cleavage of the Zn–O bond of the Zn(OH)(H₂O)₂–OIn(OH)₂(H₂O) cluster by H₃PO₄ in aqueous solution (model of In, Ga, Zn or Sn oxide, e.g. IGZO or ITO), explicit solvation by 3 further H2O, 1 mol dm⁻³ etchant, mechanism in which the metal first coordinates the new ligand by PBE0-D3(BJ)/SMD//B3LYP-D4 (remark: this method missed its lab check; the metal has fewer neighbors than in many solids, so may react far more easily than its film; the metal may hold too few waters; ωB97M-V's barriers on metals are below measured ones; forms with a further bridge, which can be much lower, were left out) -> Gibbs energy barrier at 25 °C (largest rise from the reactants or any minimum reached first) 23.8 kJ/mol, log10 of the Eyring rate per bond in s⁻¹ (25 °C, 1 mol/L of etchant) 8.6
one F atom replacing one O atom in amorphous In-Ga-Zn oxide (In:Ga:Zn atomic ratio 5:1:6), mean over 3 sites with 3 In around the defect's anion, Fermi level at the conduction band minimum, against ½F2 and ½O2 by HSE06 (remark: a learned potential made the glass; not checked against measurements; some sites trap no further electrons; some of its traps are shallow in r2SCAN, and may ionise in a larger cell) -> formation energy (charge -1) 0.08 eV
B20 PdAl, (111) single crystal, in-plane transport perpendicular to [101̄], fully diffuse surface scattering (p = 0) by r²SCAN + a Boltzmann size-effect model (remark: not checked against measurements; its bulk resistivity comes from a calculation that missed its lab check; leaves out conduction by topological surface states) -> square-wire resistivity at 295 K (5 nm wide) 48.2 μΩ cm, square-wire resistivity at 295 K (10 nm wide) 30.6 μΩ cm, square-wire resistivity at 295 K (20 nm wide) 21.6 μΩ cm
RbAu₅ (P6/mmm), geometry optimized at the r²SCAN level by r²SCAN with spin–orbit coupling + Boltzmann transport with a constant relaxation time (remark: the same calculation in r2SCAN missed its lab check on Hall coefficients for a constant mean free path; a component's sign depends on the scattering that is assumed) -> ordinary weak-field Hall coefficient at 295 K (negative if electron-like) (field along a) 1.52 ×10⁻¹⁰ m³/C, ordinary weak-field Hall coefficient at 295 K (negative if electron-like) (field along c) -1.84 ×10⁻¹⁰ m³/C, ordinary weak-field Hall coefficient at 295 K (negative if electron-like) (averaged over directions) 0.399 ×10⁻¹⁰ m³/C
first intermediate in the aqueous cleavage of the Ge-O bond of Ge(OH)3-OGe(OH)3 (a cluster model of GeO2) by acetic acid, 3 further explicit waters, etchant at 1 mol/L, associative path; at this point: adduct by B3LYP-D4/C-PCM -> Ge-O distance (bond to the leaving group) 1.796 Å
O2 adsorbed on Mo/Si-terminated tetragonal MoSi2(110) by detailed balance with unit sticking on optB88-vdW//rev-vdW-DF2 (remark: the same calculation in rev-vdW-DF2 missed its lab check on binding energies; some starts fell apart, so it may be short-lived) -> log10 of the desorption rate constant in s⁻¹ (200 °C) -13.4, log10 of the desorption rate constant in s⁻¹ (300 °C) -8.2, log10 of the desorption rate constant in s⁻¹ (400 °C) -4.5
CaAu₂Si₂ (I4/mmm), geometry optimized at the r²SCAN level by r²SCAN with spin–orbit coupling -> product ρλ of resistivity and mean free path (constant mean free path, along a) 16.3 ×10⁻¹⁶ Ω m², product ρλ of resistivity and mean free path (constant mean free path, along c) 13.5 ×10⁻¹⁶ Ω m², product ρλ of resistivity and mean free path (constant mean free path, from the conductivity's mean over directions) 15.2 ×10⁻¹⁶ Ω m²
CH₃NH_ad → CH₃N_ad + H_ad on Al-terminated γ-TiAl (110) by harmonic transition-state theory on optB88-vdW//rev-vdW-DF2 (remark: the same calculation in rev-vdW-DF2 missed its lab check on barriers) -> log10 of the forward rate constant in s⁻¹ (200 °C) 5.9, log10 of the forward rate constant in s⁻¹ (300 °C) 7.2, log10 of the forward rate constant in s⁻¹ (400 °C) 8.1, log10 of the backward rate constant in s⁻¹ (300 °C, per site at unit coverages) 0.2